Task: estimate the PBEsol result for Hf3InTi (Cmcm, orthorhombic).
Answer: bulk modulus 112 GPa

Task: estimate the HSE06 result for Al3Ba5Ga2Sn (P-6m2, hexagonal).
Answer: bulk modulus 33 GPa

Q: What does PBEsol give for C2Hf4N3Nb (I4mm, tetragonal)?
A: The bulk modulus is 279 GPa.

Task: estimate the PET-MAD-S 1.6 (machine-learned potential) result for LiSrSb (P4/nmm).
Answer: bulk modulus 35 GPa

Task: estimate the PET-OMat-S (machine-learned potential) result for CoGe2Ir2PtSi6 (Pm, monoclinic).
Answer: bulk modulus 150 GPa

Q: What does PBEsol give for CaCu2Si (R-3m)?
A: The bulk modulus is 73 GPa.

Task: estimate the PBEsol result for Nb3Ge2 (P4/mbm).
Answer: bulk modulus 192 GPa

Task: estimate the PBEsol result for AsHgP (R3m, rhombohedral).
Answer: bulk modulus 28 GPa

Task: estimate the SevenNet-0 (machine-learned potential) result for AuBaCaClO2 (P2/m, monoclinic).
Answer: bulk modulus 51 GPa

Q: What does SevenNet-l3i5 (machine-learned potential) give for Co21NiPt2 (Immm)?
A: The bulk modulus is 167 GPa.

Q: What does PBEsol give for silver aluminum sulfide (AgAlS2) (P3m1, trigonal)?
A: The bulk modulus is 88 GPa.

Q: What does PBEsol give for Co3IrNb2 (P63/mmc, hexagonal)?
A: The bulk modulus is 274 GPa.